First-principles data

Formula & Space group & Method & Remark & Bulk over shear modulus & Longitudinal sound speed [km/s] & Transverse sound speed [km/s] & Mean sound speed [km/s] & Debye temperature [K] & Minimum lattice thermal conductivity [W/(m K)] \\
\hline
CdAuCa & Pnma, no. 62 & r2SCAN & metallic, and in good metals electrons carry most of the heat & 2.69 & 3.33 & 1.66 & 1.86 & 194 & 0.45 \\
Ga$_4$PtRh & P4/mmm, no. 123 & r2SCAN & metallic, and in good metals electrons carry most of the heat & 5.84 & 4.20 & 1.57 & 1.78 & 206 & 0.62 \\